Co₂Ga₃Th (space group P6/mmm) | r²SCAN | shear modulus 74 GPa | Young's modulus 186 GPa
4H-CSi (space group P6₃mc) | r²SCAN | shear modulus 202 GPa | Young's modulus 468 GPa [experiment: Young's modulus = 480 GPa (4H, single crystal, 298 K, p-type layer, doubly-clamped beams, resonant beam frequency); CSi (phase not stated): shear modulus = 181 GPa (sublimed, 3.157 g/cm3)]
InSb-IV (space group Cmcm) | r2SCAN+rVV10 | shear modulus 20 GPa | Young's modulus 52 GPa [experiment: InSb (F-43m): shear modulus = 23 GPa (isotropic average); InSb (zincblende, F-43m): Young's modulus = 61.9 GPa (isotropic polycrystal average)]
Ca2P2Se6 (space group P21/c) | r²SCAN | shear modulus 18 GPa | Young's modulus 45 GPa